First-principles data

Within HSE06 with spin–orbit coupling, holes in CaBi4O9 (space group P2/c) is found to have a 900 K Seebeck coefficient when doped to 1e+18 carriers per cubic centimeter of 775 μV K⁻¹, a 900 K Seebeck coefficient when doped to 1e+19 carriers per cubic centimeter of 577 μV K⁻¹, a 900 K Seebeck coefficient when doped to 1e+20 carriers per cubic centimeter of 379 μV K⁻¹ and a 900 K Seebeck coefficient when doped to 1e+21 carriers per cubic centimeter of 185 μV K⁻¹.

Within r2SCAN with spin–orbit coupling, electrons as charge carriers in triclinic PdTeI₂ (space group P-1) (remark: The undoped crystal's own electrons and holes change the coefficient by 10 μV/K or more up to 10¹⁸ per cm³ at 300 K, up to 10¹⁹ at 600 K and up to 10²⁰ at 900 K, and the second set's often at heavier doping and lower temperature too. Those values hang on the gap, and on giving electrons and holes the same relaxation time. r2SCAN usually makes a gap too narrow. HSE06 gives these bands a gap of 0.49 eV) is found to have a 900 K Seebeck coefficient when doped to 1e+18 carriers per cubic centimeter of -76 μV K⁻¹, a 900 K Seebeck coefficient when doped to 1e+19 carriers per cubic centimeter of -100 μV K⁻¹, a 900 K Seebeck coefficient when doped to 1e+20 carriers per cubic centimeter of -196 μV K⁻¹ and a 900 K Seebeck coefficient when doped to 1e+21 carriers per cubic centimeter of -110 μV K⁻¹.